Simulation summary

## (110) VRu3Si2 surface (No. 123), 4.1 Å film
r²SCAN results
remark: doubtful: it includes the strain energy of another functional's geometry
surface energy σ: 2.16 J m⁻²

## (10-10) BaRuV2O8 surface (No. 164), 14.3 Å film
MACE-MPA-0 (machine-learned potential) results
surface energy σ: 0.93 J m⁻²

## TiSiC2 (P-4m2), (100) surface, 4.8 Å film
GGA-PBEsol results
surface energy σ: 2.20 J m⁻²

## (010) Cd2STe surface (No. 26), 7.5 Å film
MS1 results
remark: doubtful: it includes the strain energy of another functional's geometry
surface energy σ: 0.22 J m⁻²

## (100) HfZr5N5 surface (No. 12), 4.8 Å film
BEEF-vdW results
remark: doubtful: it includes the strain energy of another functional's geometry
surface energy σ: 2.81 J m⁻²

## (100) Mg5S4Se surface (No. 139), 3.7 Å film
SG4 results
surface energy σ: 0.71 J m⁻²

## (101) Ir2AuSi2 surface (No. 139), 3.5 Å film
HISS+SOC results
remark: doubtful: it includes the strain energy of another functional's geometry
surface energy σ: 1.96 J m⁻²

## (110) BaSr3Zn2 surface (No. 99), 11.1 Å film
vdW-DF results
remark: doubtful: it includes the strain energy of another functional's geometry
surface energy σ: 0.66 J m⁻²

## TiCoGa2 (Cmcm), (001) surface, 6.2 Å film
r²SCAN results
surface energy σ: 1.96 J m⁻²

## (010) CoPt3Ni3 surface (No. 44), 7.2 Å film
EAM (force field) results
surface energy σ: 2.33 J m⁻²

## (100) AgPS surface (No. 62), 5.9 Å film
GGA-PBEsol results
surface energy σ: 0.27 J m⁻²

## (100) Cu2AlTeSe2 surface (No. 36), 11.8 Å film
r²SCAN results
surface energy σ: 0.34 J m⁻²

## (100) CoNi2Cu surface (No. 139), 5.2 Å film
SevenNet-l3i5 (machine-learned potential) results
surface energy σ: 2.02 J m⁻²

## Ba2Rh (P-3m1), (10-10) surface, 15.4 Å film
GGA-PBEsol results
surface energy σ: 0.49 J m⁻²

## (11-20) YGaN2 surface (No. 156), 3.5 Å film
GGA-PBEsol results
surface energy σ: 0.93 J m⁻²

## WIr3 (Pm-3m), (111) surface, 4.5 Å film
HSE results
remark: doubtful: it includes the strain energy of another functional's geometry
surface energy σ: 2.60 J m⁻²